Computed values

[LDA] BInNSb (space group No. 160): wavenumber of the lowest-lying optical phonon at the Brillouin zone centre (negative if imaginary) = 81.91 cm⁻¹
[PET-OMat-S (machine-learned potential)] InYZn (space group No. 74): wavenumber of the lowest-lying optical phonon at the Brillouin zone centre (negative if imaginary) = 35.71 cm⁻¹
[PBEsol] GaLiMo2O8 (space group No. 2), under biaxial strain of -2.4% in the (010) plane: wavenumber of the lowest-lying optical phonon at the Brillouin zone centre (negative if imaginary) = 82.30 cm⁻¹, average electronic part of the relative permittivity = 3.971, static refractive index n(0) averaged over directions = 1.993
[PBE] CsCu2Br3 (space group Cmcm): wavenumber of the lowest-lying optical phonon at the Brillouin zone centre (negative if imaginary) = -36.50 cm⁻¹, average electronic part of the relative permittivity = 3.510, static refractive index n(0) averaged over directions = 1.873
[LDA] NiSn2Zn (space group No. 164), pressurized to 7.5 GPa: wavenumber of the lowest-lying optical phonon at the Brillouin zone centre (negative if imaginary) = 142.1 cm⁻¹
[PET-OMat-S (machine-learned potential)] Th2Zn (space group I4/mcm): wavenumber of the lowest-lying optical phonon at the Brillouin zone centre (negative if imaginary) = 44.19 cm⁻¹
[PET-MAD-S 1.6 (machine-learned potential)] Cd2O7Sb2 (space group No. 12): wavenumber of the lowest-lying optical phonon at the Brillouin zone centre (negative if imaginary) = 86.42 cm⁻¹
[PET-OMat-S (machine-learned potential)] BaIr6Si4Zr (space group No. 191): wavenumber of the lowest-lying optical phonon at the Brillouin zone centre (negative if imaginary) = -87.65 cm⁻¹
[GFN1-xTB (tight binding)] ordered Si0.5Ge0.5 (space group No. 187), (10-10)-plane biaxial strain: -1.5%, cell clamped out of plane: wavenumber of the lowest-lying optical phonon at the Brillouin zone centre (negative if imaginary) = 56.53 cm⁻¹
[PBE] P2SnZn (space group No. 115): wavenumber of the lowest-lying optical phonon at the Brillouin zone centre (negative if imaginary) = 79.84 cm⁻¹
[MACE-MPA-0 (machine-learned potential)] KLaRu2O6 (space group Amm2), +1.2% biaxial strain in the (001) plane: wavenumber of the lowest-lying optical phonon at the Brillouin zone centre (negative if imaginary) = 86.54 cm⁻¹
[LDA] SnSiO4 (space group Cmmm), -0.5% biaxial strain in the (001) plane: wavenumber of the lowest-lying optical phonon at the Brillouin zone centre (negative if imaginary) = 130.0 cm⁻¹